DFT results

Within PBEsol, Pb4CGe3 (P-4m2) (+3% biaxial strain in the (001) plane) is found to have an average volume per atom of 28.6 A^3/atom. Zr4SiC2S (P-6m2) was studied in rSCAN, where its average volume per atom equals 15.8 A^3/atom. Cd2Sn2S3Se (Cm) (lattice fixed to that of Sn2Pb2S3Se) was studied in PBEsol, where its avg. NN distance rNN equals 2.666 angstrom and its average distance from the Cd site to its 6 nearest neighbors equals 2.941 angstrom. 2H-vanadium disulfide (P63/mmc) was studied in r2SCAN+rVV10, where its average volume per atom equals 17.7 A^3/atom.